Formula & Space group & System & Method & Remark & Total magnetization of the cell [μB] & Maximum local spin moment [μB] \\
\hline
ordered In$_{0.5}$Ga$_{0.5}$S$_{0.25}$Se$_{0.75}$ & Pm, no. 6 & neutral gallium vacancy ($\mathrm{V_{Ga}}$) (next to 1 Ga, 2 S and 1 Se), cell size N$_{atoms}$ = 32 & r2SCAN+D4 & doubtful: the moment doesn't fit the electron count, so bands are partly filled on this k-mesh & 0.832 & 0.124 \\
Al$_2$Ga$_4$InN$_7$ & Cm, no. 8 & neutral nitrogen vacancy ($\mathrm{V_{N}}$) (site 3 of 7), cell size N$_{atoms}$ = 42 & r²SCAN & doubtful: the moment doesn't fit the electron count, so bands are partly filled on this k-mesh & 0.875 & 0.102 \\